{"compound": "ScPt2ZnGa2", "space_group": "No. 164", "method": "DFT (r2SCAN)", "shear modulus [GPa]": 28.1, "Young's modulus [GPa]": 78.8, "Poisson ratio": 0.40, "density [g/cm³]": 11, "hydrostatic bulk modulus [GPa]": 123, "universal anisotropy index": 2.4}
{"compound": "C8H8Br2CoN4", "space_group": "No. 98", "method": "r²SCAN+rVV10", "elastic constant (C11) [GPa]": 29.4, "elastic constant (C12) [GPa]": 9.8, "elastic constant (C13) [GPa]": 21.8, "elastic constant (C33) [GPa]": 56.6, "elastic constant (C44) [GPa]": 13.3, "elastic constant (C66) [GPa]": 8.2}